Simulation summary

r²SCAN+SOC gives Hf on the Ta site (12-fold site) in Ta3B2 in P4/mbm (1 of 24 replaced) (remark: doubtful: the average over energy may be far from the value at the Fermi level itself, and can even change the other way) a density of states within about 0.4 eV of the Fermi level of 0.296 states/eV per atom.
DFT-r2SCAN predicts that ordered ScSe0.5S0.5 in R3m (remark: doubtful: the average over energy may be far from the value at the Fermi level itself, and can even change the other way) has a density of states within about 0.4 eV of the Fermi level of 0.325 states/eV per atom.
DFT-HSE06 predicts that Pb substituting for Nb in Nb3Ir in Pm-3n (1 in 24) has a density of states within about 0.4 eV of the Fermi level of 0.466 states/eV per atom.
DFT-HSE06 gives a neutral vacant Pt site in Ca2Pt3Zn in R-3m (24 atoms per supercell) a density of states within about 0.4 eV of the Fermi level of 0.288 states/eV per atom.
optB88-vdW predicts that MoAl5 in P6_322 has a density of states within about 0.4 eV of the Fermi level of 0.201 states/eV per atom.
optB88-vdW predicts that neutral interstitial C in Ti2CSi MAX phase (32 atoms per supercell) has a density of states within about 0.4 eV of the Fermi level of 0.366 states/eV per atom.
DFT (LDA) gives Ba2PdCuAl6 in R-3m a density of states within about 0.4 eV of the Fermi level of 0.316 states/eV per atom.
DFT-r2SCAN predicts that 9R-BaRuO3 in R-3m has a density of states within about 0.4 eV of the Fermi level of 0.587 states/eV per atom.
HSE12 gives neutral Ta on the Ti site (site 2 of 3) in Ti3TaAl2N2 in P3m1 (32 atoms per supercell) a density of states within about 0.4 eV of the Fermi level of 0.273 states/eV per atom.
HISS gives Sb substituting for Pb in Ba3ScPb2O9 in P-3m1 (1 in 4) a density of states within about 0.4 eV of the Fermi level of 0.212 states/eV per atom.
DFT-r2SCAN gives CaMnSb2 in P4/nmm (remark: not the ground state; doubtful) a density of states within about 0.4 eV of the Fermi level of 0.455 states/eV per atom.
DFT-HSE06 gives Pt9AlSn2 in P4/mmm a density of states within about 0.4 eV of the Fermi level of 0.319 states/eV per atom.
DFT-r2SCAN predicts that Be2Hf in Cmmm has a density of states within about 0.4 eV of the Fermi level of 0.522 states/eV per atom.
DFT-r2SCAN predicts that neutral interstitial Ni in Pt2Ni2Cu2Al9 in P3m1 (45 atoms per supercell) has a density of states within about 0.4 eV of the Fermi level of 0.227 states/eV per atom.
r²SCAN+rVV10 gives MnAl in Pm-3m a density of states within about 0.4 eV of the Fermi level of 0.513 states/eV per atom, a spin polarisation near the Fermi level of -37.30 % and a largest spin moment on one atom of 3.346 μB. In experiments on MnAl (τ, P4/mmm), the ordered moment is 1.94 μB (for Mn).
DFT-PBEsol gives a neutral vacant La site (site 3 of 3) in La4Sb3O4 in C2 (33 atoms per supercell) a density of states within about 0.4 eV of the Fermi level of 0.259 states/eV per atom.
DFT-r2SCAN predicts that Ga substituting for Co (site 1 of 2) in Co2AuSn in Pmmm (under +1% of biaxial strain in the (100) plane ({110} on the underlying tetragonal axes), 1 in 16) (remark: doubtful: the cell isn't fully relaxed) has a density of states within about 0.4 eV of the Fermi level of 0.625 states/eV per atom, a spin polarisation near the Fermi level of -47.07 %, a net spin moment of the cell of 22.28 μB and a largest spin moment on one atom of 1.748 μB.
DFT-HSE06 predicts that Zr3RuRh2 in P4/mmm has a density of states within about 0.4 eV of the Fermi level of 0.618 states/eV per atom.
optB88-vdW predicts that W on the Zr site in Zr3O in R-3c (doped with 16.7% tungsten) has a density of states within about 0.4 eV of the Fermi level of 0.698 states/eV per atom.
DFT-r2SCAN gives LuY2Fe6Co3 in R-3m a density of states within about 0.4 eV of the Fermi level of 0.654 states/eV per atom, a spin polarisation near the Fermi level of -48.42 %, a largest spin moment on one atom of 2.685 μB and an energy of mixing from LuY2Fe9 and LuY2Co9 in the R-3m structure of -42.86 meV/atom.
r²SCAN+SOC gives Sr2Cu3InSn4 in C222 a density of states within about 0.4 eV of the Fermi level of 0.294 states/eV per atom.
DFT-r2SCAN predicts that Sn substituting for Al in AlBiS2 in C2/m (1 in 8) has a density of states within about 0.4 eV of the Fermi level of 0.111 states/eV per atom.
r²SCAN+SOC predicts that Pd on the Pt site in Y4Rh3Pt in P4/mmm (1 of 4 replaced) has a density of states within about 0.4 eV of the Fermi level of 0.470 states/eV per atom.
rMS-RPBEl predicts that neutral interstitial Ca in CaPt6B2 in P-31m (27 atoms per supercell) has a density of states within about 0.4 eV of the Fermi level of 0.300 states/eV per atom.
HSEsol gives Cu on the Ir site (site 5 of 5) in Nb5Ir7 in Pmm2 (1 of 14 replaced) a density of states within about 0.4 eV of the Fermi level of 0.647 states/eV per atom.
DFT-PBEsol gives MgNiSi in Pnma a density of states within about 0.4 eV of the Fermi level of 0.369 states/eV per atom.
DFT-HSE06 predicts that Br substituting for Te in Ag2HgGeS2Te2 in Fmm2 (1 in 8) has a density of states within about 0.4 eV of the Fermi level of 0.125 states/eV per atom.
mBEEF predicts that Sb on the Ge site in FeAlGe in I4mm (1 of 9 replaced) has a density of states within about 0.4 eV of the Fermi level of 0.181 states/eV per atom, a spin polarisation near the Fermi level of 94.65 %, a net spin moment of the cell of 10 μB and a largest spin moment on one atom of 1.366 μB.
AM05 predicts that Fe substituting for Ru in B2 TiRu in Pm-3m (1 in 16) has a density of states within about 0.4 eV of the Fermi level of 0.304 states/eV per atom.
DFT-HSE06 gives Ba11Sr3 in C2/m a density of states within about 0.4 eV of the Fermi level of 1.534 states/eV per atom.
HISS gives Cl on the P site (next to 4 Hf and 2 Sc) in Sc3Hf5P8 in R-3m (doped with 12.5% chlorine) a density of states within about 0.4 eV of the Fermi level of 0.229 states/eV per atom.
r²SCAN+D3(BJ) predicts that Ag on the Rh site (next to 8 Pt and 4 Rh) in Rh3Pt4Pd in C2/m (1 of 12 replaced) has a density of states within about 0.4 eV of the Fermi level of 1.455 states/eV per atom.